First-principles data

| crystal | symmetry | case | theory | result |
|---|---|---|---|---|
| β-Ga2O3 | C2/m | Bi on Ga's site, charge 0, on the Ga site with 6 O at 1.94 to 2.07 Å, atom: Bi with 6 O at 2.22 to 2.37 Å, part of the defect | r²SCAN | ground-state Bader charge of Bi 1.98 e |
| Si | Fd-3m | Bi on Si's site at the intrinsic stacking fault on (111), charge 0, with its carrier, as in a heavily doped crystal | r2SCAN (VASP) | bismuth Bader net charge at the nearest site to the fault plane -0.2 e; d_min(Bi–Si) at the site closest to the fault plane 2.635 Å; off-site shift Δr(Bi) at the site closest to the fault 0.01 Å; Bader charge on Bi in the bulk-like region far from the fault -0.2 e; shortest Bi–Si bond length far from the fault 2.628 Å; off-site shift Δr(Bi) at a site remote from the fault 0.00 Å |